DFT results

When Br2 I4 Pd1 Tl2 [P2$_{1}$/c] is calculated with r2SCAN+rVV10, the formation energy from the elements is -0.50 eV atom⁻¹.
When Be5 H12 K2 [P1] (non-spin-polarized) is calculated with r²SCAN, the formation energy from the elements is -0.20 eV atom⁻¹.
When CrB-type VB [Cmcm] is calculated with r²SCAN, the ρ is 5.72 g/cm³, the E$_{compound}$ − E$_{competing}$ phases is -56 meV per atom, the E$_{coh}$ per atom is 6.35 eV atom⁻¹ and the density of states at the Fermi level is 0.28 per eV per atom. As measured, it has a density of 5.44 g/cm³ (CrB type, pycnometry).
When Ac2 Mn1 Ni1 O6 [R$\bar{3}$] is calculated with r2SCAN+U fit to orders, the width of the magnon spectrum from mapping the energies of magnetic orders onto a spin model is 238 meV, the Curie–Weiss temperature Θ$_{CW}$ from exchange parameters fitted to magnetic orderings is 461 K and the spin-wave stiffness D from energy mapping is 191 meV Å².